Calculated properties

Task: estimate the r2SCAN result for Ta7Mo [P2/m, #10].
Answer: near-Fermi-level density of states (DOS, window half-width ≈ 0.4 eV) 1.141 states/eV per atom

Task: estimate the optB88-vdW result for the Br(C) defect in rock-salt HfC (substitution level 1/16).
Answer: near-Fermi-level density of states (DOS, window half-width ≈ 0.4 eV) 0.202 states/eV per atom

Q: What does SCAN give for Zr2Si [I4/mcm, #140]?
A: The near-Fermi-level density of states (DOS, window half-width ≈ 0.4 eV) is 0.545 states/eV per atom.

Q: What does BEEF-vdW give for Cl substituting for C (next to 3 Hf and 3 Zr) in Hf3Zr2C2N3 [Cm] (1 in 6)?
A: The near-Fermi-level density of states (DOS, window half-width ≈ 0.4 eV) is 0.275 states/eV per atom.

Task: estimate the r2SCAN result for Ru4IrRhCo8 [Pm, #6].
Answer: near-Fermi-level density of states (DOS, window half-width ≈ 0.4 eV) 1.036 states/eV per atom, spin polarisation in the vicinity of the Fermi level -28.97 % and highest spin moment of any atom 1.968 μB

Task: estimate the LDA result for V3GaC [Cmcm, #63].
Answer: near-Fermi-level density of states (DOS, window half-width ≈ 0.4 eV) 0.692 states/eV per atom

Task: estimate the PBEsol result for the Zn(Ag) defect in Ag3AsO4 [P-43n, #218] (substitution level 1/12).
Answer: near-Fermi-level density of states (DOS, window half-width ≈ 0.4 eV) 0.056 states/eV per atom

Q: What does rVV10 give for the I(Se) defect (site 1 of 7) in Pt4SSe7 [P3m1, #156] (substitution level 1/21)?
A: The near-Fermi-level density of states (DOS, window half-width ≈ 0.4 eV) is 0.324 states/eV per atom.

Task: estimate the LDA result for the Ge(Al) defect in hcp Al (x_Ge = 3.12%).
Answer: near-Fermi-level density of states (DOS, window half-width ≈ 0.4 eV) 0.406 states/eV per atom

Task: estimate the BEEF-vdW result for the neutral Ti(Ga) defect (site 3 of 4) in Sc2TiGa9 [P4/mmm, #123] (24 atoms per supercell).
Answer: near-Fermi-level density of states (DOS, window half-width ≈ 0.4 eV) 0.511 states/eV per atom

Q: What does PBEsol give for the neutral Va(W) defect (site 1 of 8) in Ta3NbW8 [P3m1, #156] (36 atoms per supercell)?
A: The near-Fermi-level density of states (DOS, window half-width ≈ 0.4 eV) is 0.577 states/eV per atom.

Task: estimate the PBEsol result for Pt4Pd3Sb [C2/m, #12].
Answer: near-Fermi-level density of states (DOS, window half-width ≈ 0.4 eV) 0.998 states/eV per atom

Q: What does HSE12 give for the Se(S) defect (site 1 of 6) in NbWMoS6 [P3m1, #156] (substitution level 1/24)?
A: The near-Fermi-level density of states (DOS, window half-width ≈ 0.4 eV) is 0.194 states/eV per atom.

Task: estimate the r²SCAN-L result for LaRuIn [P31m, #157].
Answer: near-Fermi-level density of states (DOS, window half-width ≈ 0.4 eV) 0.761 states/eV per atom

Q: What does PBEsol give for Ir substituting for Co (site 4 of 4) in FeCo7Pt8 [C2/m] (1 in 21)?
A: The near-Fermi-level density of states (DOS, window half-width ≈ 0.4 eV) is 1.132 states/eV per atom, the spin polarisation in the vicinity of the Fermi level is -49.43 %, the cell spin magnetic moment is 54.44 μB and the highest spin moment of any atom is 2.987 μB.

Q: What does PBEsol give for Sr3CaAl8 [Cm, #8]?
A: The near-Fermi-level density of states (DOS, window half-width ≈ 0.4 eV) is 0.500 states/eV per atom.

Q: What does r2SCAN give for the W(Cr) defect in CrN [I4/m, #87] (substitution level 1/12)?
A: The near-Fermi-level density of states (DOS, window half-width ≈ 0.4 eV) is 0.680 states/eV per atom.

Q: What does PBEsol give for Mn2FePdCo2 [P4mm]?
A: The near-Fermi-level density of states (DOS, window half-width ≈ 0.4 eV) is 0.893 states/eV per atom, the spin polarisation in the vicinity of the Fermi level is 5.94 % and the highest spin moment of any atom is 3.367 μB.

Task: estimate the vdW-DF2 result for ScHfPd6 [P4/mmm, #123].
Answer: near-Fermi-level density of states (DOS, window half-width ≈ 0.4 eV) 0.306 states/eV per atom

Q: What does r2SCAN give for a neutral W vacancy (site 2 of 2) in W2Ir5Pt [Amm2] (32-atom cell)?
A: The near-Fermi-level density of states (DOS, window half-width ≈ 0.4 eV) is 0.549 states/eV per atom.

Task: estimate the PBEsol result for the Y(Zr) defect (next to 4 Hf and 8 Zr) in MgHfZr6 [P4/mmm, #123] (substitution level 1/24).
Answer: near-Fermi-level density of states (DOS, window half-width ≈ 0.4 eV) 1.189 states/eV per atom

Task: estimate the r²SCAN+SOC result for Pd3Tl2Se2 [R-3m, #166].
Answer: near-Fermi-level density of states (DOS, window half-width ≈ 0.4 eV) 0.511 states/eV per atom

Q: What does HSE06 give for a neutral Y-on-Ir antisite (4-fold site) in Y4Ir7Ge6 [Im-3m] (34-atom cell)?
A: The near-Fermi-level density of states (DOS, window half-width ≈ 0.4 eV) is 0.253 states/eV per atom.

Q: What does HSE03 give for a neutral Cu vacancy (next to 1 Au, 1 Cu and 6 Sn) in AuCuSn2 [P-3m1] (36-atom cell)?
A: The near-Fermi-level density of states (DOS, window half-width ≈ 0.4 eV) is 0.310 states/eV per atom.